Computed values

HSEsol gives antisite zinc on the indium sublattice in InGaZnO₄ in P2/m, no. 10 (with its cations ordered, in its lowest form at each charge) (remark: the supercell may bias an open shell's anisotropy; not checked against measurements) a rate of change of the formation energy with equibiaxial tensile strain in (001), charge +1, Fermi level at the top of the valence band of 89 meV/% and a formation energy strain slope, uniaxial tension ∥ [100], q = +1, EF − E_VBM = 0 of 39 meV/%.
r2SCAN gives a tantalum dopant on a hafnium site in ordered Hf₀.₅Zr₀.₅O₂ in Pc, no. 7 (an ordered alloy, in its lowest form at each charge) (remark: the supercell may bias an open shell's anisotropy; not checked against measurements) a strain derivative of the formation energy in charge state 0 under tensile biaxial strain in the (001) plane of 38 meV/% and a dE_f/dε (uniaxial stress ∥ [100], tensile ε > 0, q = 0) of 17 meV/%.
DD-r2SCAN gives an iridium dopant on an indium site in bixbyite In₂O₃ (in its lowest form at each charge) (remark: the supercell may bias an open shell's anisotropy; not checked against measurements) a biaxial strain coefficient of the defect formation energy ((001) plane, tensile positive), lowest value over all orientations, charge state +1, Fermi energy at the valence-band edge of 49 meV/%, a biaxial strain coefficient of the defect formation energy ((001) plane, tensile positive), highest value over all orientations, charge state +1, Fermi energy at the valence-band edge of 80 meV/%, a strain derivative of the defect formation energy for uniaxial stress along [110] (tensile strain positive), charge state +1, EF at the VBM, minimum over defect orientations of 16 meV/% and a max ∂E_form/∂ε for [110] uniaxial stress, tension positive, maximum taken over orientations, charge state q = +1, εF = VBM of 32 meV/%.
HSE06 gives an arsenic dopant on a germanium site neighboring the germanium vacancy in rutile GeO₂ (in its lowest form at each charge) (remark: the supercell may bias an open shell's anisotropy; not checked against measurements) a rate of change of the formation energy with equibiaxial tensile strain in (001), charge -2, Fermi level at the top of the valence band of -162 meV/%, a strain derivative of the defect formation energy for uniaxial stress along [100] (tensile strain positive), charge state -2, EF at the VBM, minimum over defect orientations of -56 meV/% and a max ∂E_form/∂ε for [100] uniaxial stress, tension positive, maximum taken over orientations, charge state q = -2, εF = VBM of -33 meV/%.
DD-r2SCAN gives Mn on Si's site in Si2N2O in Cmc21 (in its lowest form at each charge) (remark: the supercell may bias an open shell's anisotropy; not checked against measurements) a rate of change of the formation energy with equibiaxial tensile strain in (001), charge -2, Fermi level at the top of the valence band of -280 meV/% and a formation energy strain slope, uniaxial tension ∥ [100], q = -2, EF − E_VBM = 0 of -161 meV/%.
r2SCAN predicts that an oxygen dopant on a fluorine site neighboring the calcium vacancy in cubic CaF₂ (in its lowest form at each charge) (remark: the supercell may bias an open shell's anisotropy; not checked against measurements) has a biaxial strain coefficient of the defect formation energy ((001) plane, tensile positive), lowest value over all orientations, charge state -2, Fermi energy at the valence-band edge of -149 meV/%, a biaxial strain coefficient of the defect formation energy ((001) plane, tensile positive), highest value over all orientations, charge state -2, Fermi energy at the valence-band edge of -149 meV/%, a strain derivative of the defect formation energy for uniaxial stress along [110] (tensile strain positive), charge state -2, EF at the VBM, minimum over defect orientations of -40 meV/% and a max ∂E_form/∂ε for [110] uniaxial stress, tension positive, maximum taken over orientations, charge state q = -2, εF = VBM of -39 meV/%.
r2SCAN predicts that a nitrogen dopant on an oxygen site neighboring a nitrogen dopant on an oxygen site in tetragonal rutile SnO₂ (in its lowest form at each charge) (remark: the supercell may bias an open shell's anisotropy; not checked against measurements) has a strain derivative of the formation energy in charge state 0 under tensile biaxial strain in the (001) plane of -94 meV/%, a strain derivative of the defect formation energy for uniaxial stress along [100] (tensile strain positive), charge state 0, minimum over defect orientations of -22 meV/% and a strain derivative of the defect formation energy for uniaxial stress along [100] (tensile strain positive), charge state 0, maximum over defect orientations of -16 meV/%.
DD-r2SCAN gives Ge on Hf's site in HfSiO4 in I41/amd (in its lowest form at each charge) (remark: the supercell may bias an open shell's anisotropy; not checked against measurements) a rate of change of the formation energy with equibiaxial tensile strain in (001), charge +1, Fermi level at the top of the valence band of 325 meV/%, a strain derivative of the defect formation energy for uniaxial stress along [100] (tensile strain positive), charge state +1, EF at the VBM, minimum over defect orientations of 120 meV/% and a max ∂E_form/∂ε for [100] uniaxial stress, tension positive, maximum taken over orientations, charge state q = +1, εF = VBM of 188 meV/%.
r2SCAN gives an indium dopant on a gallium site neighboring the gallium vacancy in beta-Ga₂O₃ in C2/m, no. 12 (in its lowest form at each charge) (remark: the supercell may bias an open shell's anisotropy; not checked against measurements) a rate of change of the formation energy with equibiaxial tensile strain in (001), charge -2, Fermi level at the top of the valence band of -5 meV/% and a formation energy strain slope, uniaxial tension ∥ [100], q = -2, EF − E_VBM = 0 of -92 meV/%.
HSE06 predicts that Re on Hf's site in monoclinic HfO2 in P21/c (in its lowest form at each charge) (remark: the supercell may bias an open shell's anisotropy; not checked against measurements) has a rate of change of the formation energy with equibiaxial tensile strain in (001), charge -1, Fermi level at the top of the valence band of 0 meV/% and a formation energy strain slope, uniaxial tension ∥ [100], q = -1, EF − E_VBM = 0 of -58 meV/%.
HSE06 predicts that a silicon dopant on an aluminum site neighboring the oxygen vacancy in theta-Al₂O₃ (in its lowest form at each charge) (remark: the supercell may bias an open shell's anisotropy; not checked against measurements) has a strain derivative of the formation energy in charge state 0 under tensile biaxial strain in the (001) plane of 68 meV/% and a dE_f/dε (uniaxial stress ∥ [100], tensile ε > 0, q = 0) of -37 meV/%.
r2SCAN predicts that a fluorine interstitial defect neighboring a hydrogen interstitial defect in alpha-quartz SiO₂ (in its lowest form at each charge) (remark: the supercell may bias an open shell's anisotropy; not checked against measurements) has a rate of change of the formation energy with equibiaxial tensile strain in (001), charge +1, Fermi level at the top of the valence band of 14 meV/%, a strain derivative of the defect formation energy for uniaxial stress along [100] (tensile strain positive), charge state +1, EF at the VBM, minimum over defect orientations of -12 meV/% and a max ∂E_form/∂ε for [100] uniaxial stress, tension positive, maximum taken over orientations, charge state q = +1, εF = VBM of 19 meV/%.
DD-r2SCAN predicts that a fluorine dopant on an oxygen site neighboring a fluorine interstitial defect in monoclinic ZrO₂ (in its lowest form at each charge) (remark: the supercell may bias an open shell's anisotropy; not checked against measurements) has a rate of change of the formation energy with equibiaxial tensile strain in (001), charge -1, Fermi level at the top of the valence band of -22 meV/% and a formation energy strain slope, uniaxial tension ∥ [100], q = -1, EF − E_VBM = 0 of 3 meV/%.
r2SCAN gives the lanthanum vacancy neighboring the oxygen vacancy in hexagonal La₂O₃ (in its lowest form at each charge) (remark: the supercell may bias an open shell's anisotropy; not checked against measurements) a rate of change of the formation energy with equibiaxial tensile strain in (001), charge -2, Fermi level at the top of the valence band of -118 meV/%, a strain derivative of the defect formation energy for uniaxial stress along [100] (tensile strain positive), charge state -2, EF at the VBM, minimum over defect orientations of -27 meV/% and a max ∂E_form/∂ε for [100] uniaxial stress, tension positive, maximum taken over orientations, charge state q = -2, εF = VBM of -14 meV/%.
DD-r2SCAN gives a lithium dopant on a magnesium site in MgO (in its lowest form at each charge) (remark: the supercell may bias an open shell's anisotropy; not checked against measurements) a minimum dE_f/dε over defect orientations for biaxial tensile strain in the (001) plane, charge state 0 of -18 meV/%, a maximum dE_f/dε over defect orientations for biaxial tensile strain in the (001) plane, charge state 0 of -3 meV/%, a strain derivative of the defect formation energy for uniaxial stress along [110] (tensile strain positive), charge state 0, minimum over defect orientations of -9 meV/% and a strain derivative of the defect formation energy for uniaxial stress along [110] (tensile strain positive), charge state 0, maximum over defect orientations of -1 meV/%.
DD-r2SCAN predicts that a palladium dopant on a silicon site in β-Si₃N₄ (in its lowest form at each charge) (remark: the spin is unsure; the supercell may bias an open shell's anisotropy; not checked against measurements) has a rate of change of the formation energy with equibiaxial tensile strain in (001), charge -1, Fermi level at the top of the valence band of -276 meV/%, a strain derivative of the defect formation energy for uniaxial stress along [100] (tensile strain positive), charge state -1, EF at the VBM, minimum over defect orientations of -127 meV/% and a max ∂E_form/∂ε for [100] uniaxial stress, tension positive, maximum taken over orientations, charge state q = -1, εF = VBM of -37 meV/%.
HSEsol gives the copper vacancy neighboring the copper vacancy in cuprite Cu₂O (in its lowest form at each charge) (remark: the supercell may bias an open shell's anisotropy; not checked against measurements) a minimum dE_f/dε over defect orientations for biaxial tensile strain in the (001) plane, charge state 0 of 28 meV/%, a maximum dE_f/dε over defect orientations for biaxial tensile strain in the (001) plane, charge state 0 of 45 meV/%, a strain derivative of the defect formation energy for uniaxial stress along [110] (tensile strain positive), charge state 0, minimum over defect orientations of -3 meV/% and a strain derivative of the defect formation energy for uniaxial stress along [110] (tensile strain positive), charge state 0, maximum over defect orientations of 30 meV/%.
HSE06 predicts that an oxygen interstitial in cubic Y₂O₃ (in its lowest form at each charge) (remark: the supercell may bias an open shell's anisotropy; not checked against measurements) has a biaxial strain coefficient of the defect formation energy ((001) plane, tensile positive), lowest value over all orientations, charge state +1, Fermi energy at the valence-band edge of -103 meV/%, a biaxial strain coefficient of the defect formation energy ((001) plane, tensile positive), highest value over all orientations, charge state +1, Fermi energy at the valence-band edge of -53 meV/%, a strain derivative of the defect formation energy for uniaxial stress along [110] (tensile strain positive), charge state +1, EF at the VBM, minimum over defect orientations of -79 meV/% and a max ∂E_form/∂ε for [110] uniaxial stress, tension positive, maximum taken over orientations, charge state q = +1, εF = VBM of -4 meV/%.